Compound & Space group & System & Theory & Remark & Result & measured \\
\hline
BaFe$_{2}$PAs & I4mm & K$_\text{Ba}$, 1-in-5 replacement & r²SCAN & - & N(E) within ~0.4 eV of E$_{F}$ 0.695 states/eV per atom & - \\
4H-Ge & P6$_{3}$/mmc & neutral V$_\text{Ge}$ (site 2 of 2), supercell size: 32 atoms, reference: pure elements & r²SCAN & doubtful: it includes the strain energy of another functional's geometry & defect formation energy 2.8 eV & - \\
ordered In$_{0.75}$Ga$_{0.25}$Te$_{0.25}$Se$_{0.75}$ & P3m1 & - & revPBE & doubtful: it includes the strain energy of another functional's geometry & ΔH$_{f}$ -0.4 eV/atom & - \\
NiIn$_{2}$ & I4/mcm & - & GGA-PBE & - & calculated band-gap energy 0.0 eV & - \\
NiCu(11$\bar{2}$0) surface & P$\bar{6}$m2 & 6.2 Å slab & EAM (force field) & - & surface energy 2.8 J m-2 & - \\
HfSe$_{2}$ & - & 2D slab & LDA & - & VBM depth below vacuum 5.6 eV & - \\
GaSb(110) surface & - & 17.3 Å slab & GGA-PBEsol & - & calculated band-gap energy 0.4 eV & bulk GaSb (zinc-blende, F-43m): band gap = 0.68 eV (direct) \\
ordered SnS$_{0.5}$Se$_{1.5}$ & P3m1 & Bi$_\text{Sn}$ (next to 6 Se), doped with 5.56% bismuth & PBE+D3(BJ) & - & lattice parameter a 3.811 angstrom; c 11.88 angstrom; average distance from the dopant site to its 6 nearest neighbors 2.843 angstrom; volume change per atom 0.506 % & - \\
ordered NbS$_{1.5}$Te$_{0.5}$ & P3m1 & neutral V$_\text{Te}$, 24-atom host supercell & PBE+D3(BJ) & - & mean radial shift ⟨Δr⟩ of the defect's first neighbours (negative if inward) 0.124 angstrom; max. displacement of host atoms 0.355 angstrom & - \\
B20 NiSi & P213 & (001) surface, 4.5 Å film & PET-OMAD-S (machine-learned potential) & - & surface energy 1.1 J m-2 & - \\
wurtzite BP(10$\bar{1}$0) surface & - & 8.3 Å slab & TPSS & - & conduction band minimum below the vacuum level 4.4 eV & - \\
ilmenite-type MgSnO$_{3}$ & R$\bar{3}$ & neutral V$_\text{Mg}$, 40-atom host supercell & GGA-PBEsol & - & total spin moment per cell 2 Bohr magnetons; largest local magnetic moment (spin contribution) 0.260 Bohr magnetons & - \\